Simulation summary

Crystal; Symmetry; Functional; Remark; Relative total energy (Pnma phase taken as zero) [meV per atom]
hexagonal TiIrGe; P-62m; LAK; doubtful: it includes the strain energy of another functional's geometry; 13.37
tetragonal ZrRuSi; P4/nmm; DFT (LDA); doubtful: it includes the strain energy of another functional's geometry; 126.7
OF2; Fm-3m; RPA@r2SCAN; -; 1391
tetragonal MoCoSi; P4/nmm; revTPSS; doubtful: it includes the strain energy of another functional's geometry; 78.29
RhGe; F-43m; DFT (LDA); doubtful: it includes the strain energy of another functional's geometry; 650.8
IrGe; P63mc; PET-OMAD-S (machine-learned potential); -; 655.3
cubic VS; F-43m; optPBE-vdW; doubtful: it includes the strain energy of another functional's geometry; 282.2
cubic HfSi; Fm-3m; DFT-HSE06; doubtful: it includes the strain energy of another functional's geometry; 273.2
HfSe2; P63/mmc; PET-OMat-S (machine-learned potential); doubtful: it includes the strain energy of another functional's geometry; -74.66
BiSF; P63mc; HSE06+D3(BJ); doubtful: it includes the strain energy of another functional's geometry; 80.28
cubic WP; Fm-3m; DFT-HSE06; doubtful: it includes the strain energy of another functional's geometry; 938.9
tetragonal LuFeSi; P4/nmm; DFT-r2SCAN; doubtful: a missing or small moment may come from starting with too little spin, or none; -59.63